Computed values

[PBEsol] Zr2Au4ZnAl (P-3m1): C33 = 277.8 GPa, C44 = 51.86 GPa, Poisson's ratio (Voigt–Reuss–Hill average) = 0.336, longitudinal sound velocity v_l (polycrystalline) = 4.295 km s⁻¹, S-wave velocity of the polycrystalline material = 2.135 km s⁻¹, Debye temperature Θ_D from the average sound velocity = 272.0 K
[PBEsol] rhombohedral In2 Ni3 Te2 (R-3m): C33 = 113.8 GPa, C44 = 46.93 GPa, Poisson's ratio (Voigt–Reuss–Hill average) = 0.300, longitudinal sound velocity v_l (polycrystalline) = 3.911 km s⁻¹, S-wave velocity of the polycrystalline material = 2.090 km s⁻¹, Debye temperature Θ_D from the average sound velocity = 262.8 K
[PBEsol] MgHfO3 (R32): C33 = 373.3 GPa, C44 = 94.07 GPa, Poisson's ratio (Voigt–Reuss–Hill average) = 0.262, longitudinal sound velocity v_l (polycrystalline) = 6.269 km s⁻¹, S-wave velocity of the polycrystalline material = 3.560 km s⁻¹, Debye temperature Θ_D from the average sound velocity = 513.9 K
[PBEsol] hexagonal C1 Cu1 Ti2 (P63/mmc): C33 = 191.1 GPa, C44 = 11.53 GPa, Poisson's ratio (Voigt–Reuss–Hill average) = 0.411, longitudinal sound velocity v_l (polycrystalline) = 5.688 km s⁻¹, S-wave velocity of the polycrystalline material = 2.210 km s⁻¹, Debye temperature Θ_D from the average sound velocity = 320.4 K